compound, symmetry, system, functional, theoretical energy gap between occupied and unoccupied states [eV]
Cu₂HgSiSe₂Te₂, "C2, no. 5", "Br_Te center, 1 of 8 replaced", r2SCAN+D4+SOC, 0.000